Calculated properties

According to ωB97X-D3(BJ), the gas-phase addition CrO2Cl2 + CH3OH → Cr(OHCH2O)(OH)Cl2 has an atomic charge of Cr in the first reactant from Hirshfeld population analysis of 0.70 e, a length of the reacting H–C bond in the second reactant of 1.10 Å and a Mayer bond order in reactant 2 of the H–C bond involved in the reaction of 0.99.